Calculated properties

Q: What does PBEsol ΔSCF on r2SCAN+rVV10 geometries give for an N atom (in C9H24N3Zr; bonded to 2 C and Zr, and to Ti of the surface; one of 2 alike) of the adsorbed product of the step Zr(NEtMe)4 → Zr(NEtMe)3* + NEtMe* on bare TiN(100) (coverage 0.86 per nm²) (remark: its lab check passed, but had no case like this; the product may have lower forms; the hole is probably overscreened in this small cell)?
A: The binding energy of the N 1s photoemission line (zero at the Fermi level, calibrated using one measured line) is 399.12 eV and the N 1s BE shift from the substrate signal is 1.69 eV.

Task: estimate the RPBE result for an ordered alloy with Ge on 1 of 8 Ga sites in GaN (P63mc) (wurtzite structure, neutral Ga7GeN8 cell of symmetry P3m1).
Answer: average lattice parameter a referred to the host unit cell 3.266 angstrom and average lattice constant ⟨c⟩ in terms of the host cell 5.339 angstrom

Task: estimate the detailed balance with unit sticking on optB88-vdW//rev-vdW-DF2 result for AlCl3 on Al-terminated D0₂₃-ZrAl3(110) (remark: the same calculation in rev-vdW-DF2 missed its lab check on binding energies).
Answer: log10 k_des (s⁻¹) at 200 °C -6.2, log10 k_des (s⁻¹) at 300 °C -2.3 and log10 k_des (s⁻¹) at 400 °C 0.4

Task: estimate the r2SCAN + one-dimensional multiphonon theory with HSE06 coupling result for the Si-vacancy pair (Si_Ga–v_In) in InGaZnO4 (P2/m) (ordered-cation cell, In site, coordination number 6 (O), d_avg = 2.19 Å, M = 1 μB (q = -1), M = 0 μB (q = -2)) (remark: from an extrapolated curve; near or past the s-wave limit, so it only shows fast capture; such values missed their lab check badly, and real capture can be far faster).
Answer: hole capture cross section by direct multiphonon emission at room temperature for the defect in charge state -2 3.4e-14 cm²